First-principles data

rev-vdW-DF2 predicts that the reaction Ir(MeCp)* + H* → Ir* + MeCpH* on Ir(111) (MeCpH: 1-methylcyclopentadiene) (remark: this method missed its lab check; the saddle is only one stage's, and another may be higher; a much lower path may exist; DFT didn't follow the whole path) has a transition-state energy relative to the separately adsorbed reactants of 1.92 eV. RPBE//rev-vdW-DF2 predicts that the reaction Al(C2H5)3Cl* + Ti(N(CH3)2)2Cl* → Ti(N(CH3)2)2(C2H5)Cl* + Al(C2H5)2Cl* on Al-terminated Al3Ti(110) (remark: only an estimate, as no saddle converged) has a transition-state energy relative to the separately adsorbed reactants of 1.49 eV. rev-vdW-DF2 gives the surface reaction Me-amd(ads) + N2H4(ads) → HMe-amd(ads) + NH2NH(ads) on Ru(0001) (HMe-amd: N,N'-dimethylacetamidine, Me-amd: N,N'-dimethylacetamidinate) (remark: this method missed its lab check) a transition-state energy relative to the separately adsorbed reactants of 0.53 eV. optB88-vdW//rev-vdW-DF2 predicts that the reaction SiH4* + Cl* → SiH3* + HCl* on Mo(110) precovered with 8.9 Cl per nm² (1.12 nm² surface supercell) (remark: the same calculation in rev-vdW-DF2 missed its lab check on clean surfaces' barriers; an adsorbed state may be short-lived; it may split as it lands; a lower path, on which other bonds change too, may exist; only an estimate, as no saddle converged) has a transition-state energy relative to the separately adsorbed reactants of 2.11 eV. rev-vdW-DF2 predicts that cyclo[CCCH2CHCHCCH2CH]* + O* → cyclo[CCCH2CHCHCCHCH]* + OH* on Rh(111) (remark: this method missed its lab check) has a transition-state energy relative to the separately adsorbed reactants of 1.17 eV. r²SCAN+rVV10//rev-vdW-DF2 predicts that the reaction HCl* + O* → OH* + Cl* on Ni/Si-terminated NiSi(111) precovered with 10.4 O per nm² (1.16 nm² surface supercell) (remark: the same calculation in rev-vdW-DF2 missed its lab check on clean surfaces' barriers; the surface itself rearranges; the layer rearranges into a lower form than its reference; the layer has a lower arrangement that the search missed; the layer rearranges into a higher form than its reference, and a lower one may exist; the search may have missed a lower arrangement of the layer; may include a further rebuilding of the surface; the top lies below the separated reactants or products) has a transition-state energy relative to the separately adsorbed reactants of -0.22 eV. rev-vdW-DF2 predicts that the reaction Al(CH3)* + H* → Al* + CH4* on Al/Ni-terminated NiAl(110) (remark: this method missed its lab check) has a transition-state energy relative to the separately adsorbed reactants of 1.85 eV. rev-vdW-DF2 predicts that CH3C(O)CHC(CH2)O* + O* -> CH2C(O)CHC(CH2)O* + OH* on Pt (111) (remark: this method missed its lab check; the barrier may be too low, as DFT didn't follow the whole path) has a transition-state energy relative to the separately adsorbed reactants of 0.96 eV.